DFT results

* cubic Hg2AgLu (Fm-3m): DFT-r2SCAN volume per atom 21.0 A^3/atom
* Ti5Sn2B8 (P-6m2): DFT-r2SCAN E_f -0.90 eV atom⁻¹
* trigonal Sn2V2Ti7C8 (P-3m1): DFT-r2SCAN crystallographic density D_x 5.82 g cm⁻³, signed distance to the hull of all other phases (positive above) 50 meV per atom, cohesive energy (E_coh) 6.55 eV atom⁻¹, DOS(E_F) 0.13 per eV per atom
* triclinic Bi7PmLa7IO32 (P1): DFT-r2SCAN incompressibility 116 GPa
* cubic BiY3O6 (Ia-3): DFT-HSE06 calculated lowest direct bandgap 3.53 eV
* trigonal HgCu2TeI2 (P31): r2SCAN+rVV10 incompressibility 36 GPa
* Mg5Ni3Ta4O18 (P3): r2SCAN+U shear elastic modulus 82 GPa, Young's modulus 213 GPa
* Tb2Fe2NiSi5 (Ibam), (101) surface: DFT-r2SCAN E_surf 1.43 J/m^2
* trigonal NbGa3Ra3Si2O14 (P321): DFT-r2SCAN crystallographic density D_x 6.13 g cm⁻³, signed distance to the hull of all other phases (positive above) -15 meV per atom, cohesive energy (E_coh) 5.80 eV atom⁻¹
* tetragonal Ti3Ge (I-4): DFT-r2SCAN crystallographic density D_x 5.36 g cm⁻³, signed distance to the hull of all other phases (positive above) 16 meV per atom, cohesive energy (E_coh) 4.97 eV atom⁻¹, DOS(E_F) 0.82 per eV per atom
* palmierite-type strontium orthovanadate: DFT-r2SCAN shear elastic modulus 39 GPa, Young's modulus 102 GPa
* cubic AlIr2Sc(210) slab (Fm-3m): DFT-r2SCAN E_surf 2.46 J/m^2
* Cs2PdBi2 (Cmce): optB86b-vdW E_f -0.36 eV atom⁻¹
* tetragonal HZO (I-4m2): DFT-r2SCAN signed distance to the hull of all other phases (positive above) 41 meV per atom
* Ta5AlC6 (C2/m), (10-1) surface: DFT-r2SCAN E_surf 1.75 J/m^2
* tetragonal TaTiC2 (I41/amd), temperature: 1600: PET-MAD maximum minus minimum axial CTE (300–1600 K, uMLIP MD) 0.6 10⁻⁶/K
* pyrite-type CdSe2 (Pa-3): r2SCAN+rVV10 crystallographic density D_x 6.14 g cm⁻³, signed distance to the hull of all other phases (positive above) 18 meV per atom, cohesive energy (E_coh) 2.71 eV atom⁻¹
* cubic Mo2ZnO7(100) slab (Pa-3): DFT-r2SCAN E_surf 0.21 J/m^2
* KMnW2O8 (P-1): r2SCAN+U volume per atom 15.6 A^3/atom
* sulvanite-type copper vanadium telluride, neutral copper vacancy: DFT-r2SCAN vacancy-induced Δμ_tot 0.00 μB
* cubic PbZn2Si6As8 (P4332): DFT-r2SCAN incompressibility 54 GPa
* tetragonal Ho3PON4 (I4/mcm): r2SCAN+rVV10 incompressibility 201 GPa
* AsP14S2 (Pc): DFT-HSE06 calculated E_gap 1.08 eV
* monoclinic Na4P2Se6 (P21/c): DFT-HSE06 calculated E_gap 2.83 eV
* tetragonal ZnCdO2 (I-42d): DFT-HSE06 calculated E_gap 1.48 eV
* orthorhombic Mn3N4(100) slab (Pnma): DFT-r2SCAN work function Φ 3.99 eV
* orthorhombic Y2NaS3(011) slab (Immm): DFT-r2SCAN work function Φ 1.73 eV
* NaGeSi2As3 (P63/m): DFT-HSE06 calculated lowest direct bandgap 1.75 eV
* tetragonal MgBa2F6 (I4/mmm): DFT-r2SCAN crystallographic density D_x 5.15 g cm⁻³, signed distance to the hull of all other phases (positive above) 6 meV per atom, cohesive energy (E_coh) 5.30 eV atom⁻¹
* orthorhombic silver(II) fluoride (Fmm2): HSE06+D3 total magnetic moment per atom 0.00 Bohr magnetons per atom
* tetragonal SnRu3Sc4 (P4/mmm): DFT-PBEsol incompressibility 135 GPa
* monoclinic AlAgTi(001) slab (P2/m), slab: large: RPBE E_ads(O) from RPBE 1.94 eV